PET-OMAD-S (machine-learned potential) run on KLiAg6Se4 [Cm] finished: shear modulus (Hill average) = 9.24 GPa, Young's modulus (Hill average) = 24.91 GPa, highest zone-centre vibration of the computed cell = 189.3 cm⁻¹
SevenNet-l3i5 (machine-learned potential) run on orthorhombic GaIn3P2Sb2 [Fmm2] finished: shear modulus (Hill average) = 22.92 GPa, Young's modulus (Hill average) = 59.22 GPa, highest zone-centre vibration of the computed cell = 309.6 cm⁻¹, energy of mixing from Ga2PSb and In2PSb in the P-4m2 structure = -10.95 meV/atom
DFT-PBE run on rhombohedral Sr2F3Cl [R3m] finished: shear modulus (Hill average) = 16.88 GPa, Young's modulus (Hill average) = 44.13 GPa, elastic constant C11 = 75.69 GPa, elastic constant C12 = 28.02 GPa, elastic constant C13 = 22.67 GPa
PET-OMat-S (machine-learned potential) run on monoclinic Al2Ga3BAsSb5 [Cm] finished: shear modulus (Hill average) = 31.03 GPa, Young's modulus (Hill average) = 77.71 GPa, highest zone-centre vibration of the computed cell = 502.9 cm⁻¹, energy of mixing from Ga3Al3AsSb5 and Ga3B3AsSb5 in the P1 structure = 10.44 meV/atom